Calculated properties

We ran r2SCAN+rVV10 on initially bare monoclinic HfO2(-111), after replacing 6.9 O per nm² by 2 Br each (1.31 nm² cell) (remark: a rebuilt layer, which a real surface needn't reach; from a provisional projection) and found that its mean ICOHP for Br-Hf pairs where the added Br binds to 1 Hf is -5.44 eV and its ICOBI bond index of the Br–Hf bonds, averaged over added Br with Hf coordination number 1 is 1.12.